{"compound": "tetragonal ZnTi2N2", "space_group": "P4mm", "method": "GGA-PBE", "ΔH_f [eV per atom]": -0.83}
{"compound": "rhombohedral AgLi3La2", "space_group": "R-3m", "method": "GGA-PBEsol", "ΔH_f [eV per atom]": 0.00}
{"compound": "monoclinic NiCoSi2", "space_group": "P21", "method": "MACE-MPA-0 (machine-learned potential)", "ΔH_f [eV per atom]": -0.54}
{"compound": "GaSbO4", "space_group": "P3121", "method": "WC", "remark": "doubtful: it includes the strain energy of another functional's geometry", "ΔH_f [eV per atom]": -1.22}